{"compound": "monoclinic Hf₃ZrNi₄Ga₂BiSb", "space_group": "C2, monoclinic", "method": "HSEsol", "remark": "doubtful: it includes the strain energy of another functional's geometry", "mixing energy relative to Hf₃ZrNi₄Ga₂Sb₂ and Hf₃ZrNi₄Ga₂Bi₂ in the C2 structure [meV per atom]": 1.859}